When NaAu2Cl3 (I4/mmm) is calculated with DFT-r2SCAN (remark: doubtful), the electron effective mass m* is 0.41 m0.

When NbCoGa2 (P4/mmm) (-2% uniaxial strain along [100]) is calculated with PBEsol+DMFT, the max. long-lived d moment (PM state) is 0.313 μ_B, the largest instantaneous d-shell magnetic moment is 1.707 μ_B and the effective mass enhancement is 1.512.

We ran DFT-r2SCAN on Mg2Ge4S3Se3 (No. 8) and found that its average volume per atom is 21 Å³/atom.

We ran DFT-r2SCAN on TlGaCl2F4 (C2/m) (remark: doubtful) and found that its hole effective mass (harmonic mean over directions) is 1.293 m0.